Computed values

According to HSE06 at r2SCAN's lattice, the point defect Li_Ga in β-gallium oxide in C2/m, no. 12 (charge 0, at a 4-fold site of Ga, Cs symmetry) has a ⟨d(Li–O)⟩ over 4 O neighbors of the defect Li of 1.906 Å.